First-principles data

Compound	Space group	Case	Theory	Remark	Result
pristine monoclinic ZrO$_2$(001)	-	C atom (in C5H7O2; bonded to 3 H and C; one of 2 alike) of reacted acetylacetone (enol) (split into C5H7O2 (on Zr) and H (on O)), coverage 0.93 per nm²	HSE06 ΔSCF on r2SCAN+rVV10 geometries	not checked against measurements; the surface is metastable, as it has a lower form; other products may be lower	core-level C 1s binding-energy shift (relative to C bonded to 3 H and C in gaseous Hacac, a mean over 2 such atoms) -0.23 eV
a shorted capacitor of polar (Pca21) HfO2 (001) between NiSi2(110) electrodes	-	8 cation planes thick, fluorite-type NiSi2 strained to fit the film, abrupt single-domain model, polarization counted from cubic fluorite, polarized from bottom to top, with one O moved from the film's outermost layer into the electrode at the top interface, one per 79 Å², neutral cell, planes counted from the interface that the polarization points away from	r2SCAN+rVV10	not checked against measurements	defect-induced band shift relative to the Fermi level in cation plane 7 0.04 eV; defect-induced band shift relative to the Fermi level in cation plane 8 0.10 eV
clean GaAs(110) surface	-	O atom (in H2O; bonded to 2 H, and to Ga of the surface; donating an H bond to O) of reacted H2O2 (split into H2O (on Ga) and O (on As and Ga)), coverage 0.74 per nm²	PBEsol ΔSCF on r2SCAN+rVV10 geometries	not checked against measurements; other products may be lower	core-level O 1s binding-energy shift (relative to O bonded to H and O in gaseous H2O2) -2.56 eV
hafnium oxide	Pca2$_1$, no. 29	Sr incorporated on the Hf sublattice, net spin 2 μB at charge +2 and 1 μB at charge +1, in a metastable form at charge +1	HISS	the same atoms are lower as another defect	mass-weighted displacement ΔQ between the charge states (+2/+1) 4.15 amu^½ Å; largest displacement of an atom between the charge states (+2/+1) 0.16 Å
a-Ga-Zn-O (cation ratio Ga:Zn = 5:1)	-	O atom (bonded to 3 Ga; 3.26 Å from the defect) at an O vacancy (charge +2; the missing O was bonded to 2 Ga and 1 Zn; nearest metals Ga at 1.8 Å, Zn at 2.4 Å, Ga at 2.5 Å, Ga at 3.2 Å and Ga at 3.5 Å)	LAK on r2SCAN geometries	such values missed their lab check; a learned potential made the glass	quadrupole coupling C_Q of ¹⁷O 4.91 MHz
a-In-Ga-O (cation ratio In:Ga = 1:5)	-	O atom (bonded to 2 In and 1 Ga; 3.29 Å from the defect) at interstitial H (charge +1; as a hydroxyl; nearest metals Ga at 2.3 Å, In at 2.4 Å, Ga at 2.5 Å, In at 2.7 Å and Ga at 2.8 Å)	HSE06 on r2SCAN geometries	such values missed their lab check; a learned potential made the glass	quadrupole coupling C_Q of ¹⁷O 5.03 MHz
Si2N• dangling-bond center near the nitrided SiO$_2$/Si(110) interface	-	0.3 Å into the amorphous SiO2 from interface 2, total charge 0, reaction: N-H → bare N + H on a nearby anion	HISS	one path at one site in one model; the end is hardly a minimum; not checked against measurements	reverse barrier 0.05 eV; reaction energy (final less initial state) 2.45 eV
O$_2$* → 2 O* on dmpd-precovered Ru(10-15) (1.2 dmpd nm⁻²)	-	1.69 nm² cell, dmpd: 2,4-dimethylpentadienyl	rev-vdW-DF2	this method missed its lab check on clean surfaces' barriers; an adsorbed state may be short-lived; it may split as it lands	activation barrier from the adsorbed reactant 0.02 eV
reaction Cu(CF3C(O)CC(CF3)O)(cod)* → Cu(cod)* + CF3C(O)CC(CF3)O* on Cu(111)	-	cod: 1,5-cyclooctadiene	optB88-vdW//rev-vdW-DF2	the same calculation in rev-vdW-DF2 missed its lab check; no saddle, as the path falls straight to the products; the top lies below the separated reactants or products	energy of the proposed path's top above the adsorbed reactant 0.00 eV
4H-silicon carbide	-	pair made of a vacancy on the C sublattice and Cl incorporated on the C sublattice, 4H polytype, charge +3, on the C site with 4 Si at 1.89 Å and the C site with 4 Si at 1.88 to 1.90 Å, atom: Si with 2 C at 1.91 Å and 1 Si at 2.33 Å, 1.4 Å from the defect	HSE06 ΔSCF on r2SCAN geometries	such values missed their lab check; the frozen core may make Si's shifts 10 to 20% too large	core-level Si 2p binding-energy shift (relative to the same site in the perfect crystal) 0.87 eV; core-level Si 2p binding-energy shift (relative to the mean over Si's sites in the perfect crystal) 0.89 eV
amorphous InGaZnO$_4$ capped with amorphous Al$_2$O$_3$	-	O atom (bonded to 3 Al at 1.73 to 1.90 Å; 4.3 Å from the defect's centre; 2.1 Å into the amorphous Al2O3 from the interface) at an O vacancy with 2 N in place of 2 O beside it (charge 0; 0.6 Å into the amorphous InGaZnO4 from the interface) in a stack	r2SCAN ΔSCF on HSE06 geometries	atoms' shifts narrowly missed their lab check; one small model of the interface; includes a wider rearrangement of the stack	core-level O 1s binding-energy shift (relative to the mean line inside the amorphous Al2O3 without the defect) -0.68 eV
ordered AlSb$_{0.5}$As$_{0.5}$	P-4m2, no. 115	Ge incorporated on the Sb sublattice, an ordered alloy, with the pure elements as reservoirs	rev-vdW-DF2 with HSE06 band edges	not checked against measurements	formation energy with Fermi level in mid gap 0.58 eV; most stable charge with Fermi level in mid gap -1 e